Calculated properties

orthorhombic Co₃Ni₅ (Pmm2), neutral Ni vacancy (VNi) (site 3 of 5), cobalt-rich, 32 atoms/cell by r²SCAN → defect formation energy 1.5 eV
tetragonal Cs₂TcBr₄I₂ (I4/mmm), neutral I vacancy (VI), 36-atom supercell, referenced to the pure elements by HSE06 (remark: doubtful: it includes the strain energy of another functional's geometry) → defect formation energy 0.1 eV
CsMgTlF4 (I4mm), neutral F vacancy (2-fold site), 35-atom cell, from the pure elements by SevenNet-0 (machine-learned potential) → defect formation energy 3.8 eV
ScZr3N (Pm-3m), neutral Zr vacancy, 35-atom cell, from the pure elements by MS-PBEl (remark: doubtful: it includes the strain energy of another functional's geometry) → defect formation energy 3.2 eV
orthorhombic Al₅Ge (Cmmm), neutral B interstitial (Bᵢ), germanium-rich, 36 atoms/cell by OFR2 (remark: doubtful: it includes the strain energy of another functional's geometry) → defect formation energy 1.0 eV
monoclinic In₃Al₅P₆Sb₂ (Cm), neutral Sb antisite on the In site (SbIn) (site 3 of 3), 48-atom supercell, referenced to the pure elements by r²SCAN → defect formation energy 2.5 eV
tetragonal Sc₂Pt₃CuSi₄ (P4̄m2), neutral Si antisite on the Pt site (SiPt) (5-fold site), 40-atom supercell, referenced to the pure elements by HSE06 (remark: doubtful: it includes the strain energy of another functional's geometry) → defect formation energy 2.4 eV
tetragonal Nb₃Ru₇Ir₂ (P4̄m2), neutral Ru vacancy (VRu) (site 1 of 4), 48-atom supercell, referenced to the pure elements by HSE06 (remark: doubtful: it includes the strain energy of another functional's geometry) → defect formation energy 2.8 eV
rhombohedral GaAl₃As₄ (R3m), neutral Ga antisite on the Al site (GaAl) (site 1 of 3), 32-atom supercell under -2% (0001) biaxial strain ({111} of the parent cubic lattice), pure-element chemical potentials by LDA (remark: doubtful: it includes the strain energy of another functional's geometry) → defect formation energy 0.3 eV
trigonal InGa₃Te₃S (P3m1), neutral Te self-interstitial (Teᵢ), 32-atom supercell, referenced to the pure elements by LDA (remark: doubtful: it includes the strain energy of another functional's geometry) → defect formation energy 1.5 eV
hexagonal PdMoP₂ (P6₃/mmc), neutral Pd vacancy (VPd), 32-atom supercell, referenced to the pure elements by PBEsol → defect formation energy 1.2 eV
orthorhombic Ga₃Al₅As₈ (Pmm2), neutral Ga vacancy (VGa) (site 2 of 2), 64-atom supercell, referenced to the pure elements by LDA (remark: doubtful: it includes the strain energy of another functional's geometry) → defect formation energy 3.9 eV
Pb8Se3Te5 (P2/m), neutral Te vacancy (site 1 of 3), 32-atom cell, from the pure elements by HSE06 (remark: doubtful: it includes the strain energy of another functional's geometry) → defect formation energy 2.4 eV
monoclinic tungsten diphosphide, neutral W self-interstitial (Wᵢ), phosphorus-rich, 36 atoms/cell by PET-OMAD-S (machine-learned potential) → defect formation energy 5.3 eV
In3Ga5P8 (Amm2), neutral Li interstitial, 32-atom cell, from the pure elements by MACE-MPA-0 (machine-learned potential) → defect formation energy -0.1 eV
Ag3SbF12 (P-1), neutral F vacancy (site 2 of 6), 32-atom cell, from the pure elements by PBEsol → defect formation energy 1.8 eV
Ga6PAs2Sb3 (Cm), neutral Sb vacancy (site 2 of 3), 36-atom cell, from the pure elements by HSE06 (remark: doubtful: it includes the strain energy of another functional's geometry) → defect formation energy 3.1 eV
Ca2Pt3Sb (R-3m), neutral Sb-on-Pt antisite, 24-atom cell, from the pure elements by r²SCAN (remark: doubtful) → defect formation energy 1.3 eV
cubic Cs₃TeO₄F (P4̄3m), neutral Te vacancy (VTe), 36-atom supercell, referenced to the pure elements by HSE06 → defect formation energy 11.6 eV
monoclinic BaMg₂MnSe₄ (P2₁/m), neutral Mn vacancy (VMn), 32-atom supercell, referenced to the pure elements by PET-OMat-S (machine-learned potential) → defect formation energy 1.1 eV
ScCu4P2 (P42/mnm), neutral Cu vacancy, 28-atom cell, from the pure elements by r²SCAN → defect formation energy 0.2 eV
Ti2WIn (P4/mmm), neutral Ti-on-In antisite, 32-atom cell, from the pure elements by r²SCAN+SOC → defect formation energy 1.2 eV
Mo12IrNiAl2 (Pmm2), neutral Al vacancy (site 1 of 2), 32-atom cell, from the pure elements by r²SCAN → defect formation energy 4.0 eV
monoclinic LaRhSi₂ (P2₁/m), neutral Si vacancy (VSi) (6-fold site), 32-atom supercell, referenced to the pure elements by PET-MAD-S 1.6 (machine-learned potential) → defect formation energy 1.6 eV
cubic LaYRu₄ (F4̄3m), neutral Y vacancy (VY), 24-atom supercell, referenced to the pure elements by rev-vdW-DF2 (remark: doubtful: it includes the strain energy of another functional's geometry) → defect formation energy 3.1 eV
monoclinic LaZr₂NbO₈ (C2), neutral O vacancy (VO) (3-fold site), 24-atom supercell, referenced to the pure elements by PBEsol → defect formation energy 5.0 eV
SrPdRhGe2 (P4/nmm), neutral Ge-on-Rh antisite, 30-atom cell, from the pure elements by PBEsol (remark: doubtful) → defect formation energy 1.5 eV
orthorhombic CdHg₃ZnSe₅ (Imm2), neutral Zn antisite on the Hg site (ZnHg) (site 1 of 3), 30-atom supercell, referenced to the pure elements by PBEsol → defect formation energy -0.9 eV
triclinic bismuth monoiodide (P1̄), neutral Bi vacancy (VBi) (site 4 of 4), bismuth-rich, 32 atoms/cell by HSE06+D3(BJ) (remark: doubtful: it includes the strain energy of another functional's geometry) → defect formation energy 1.6 eV
tetragonal LaCo₂B₂ (I4/mmm), neutral Co vacancy (VCo), 25-atom supercell, referenced to the pure elements by r²SCAN → defect formation energy 3.1 eV
orthorhombic Zr₅Ge₂Sb (Fmmm), neutral Zr self-interstitial (Zrᵢ), 32-atom supercell, referenced to the pure elements by HSE06 (remark: doubtful: it includes the strain energy of another functional's geometry) → defect formation energy 4.3 eV
monoclinic WMo₃P₆As₂ (Cm), neutral Mo antisite on the P site (MoP) (site 3 of 6), 36-atom supercell, referenced to the pure elements by MACE-MPA-0 (machine-learned potential) → defect formation energy 2.1 eV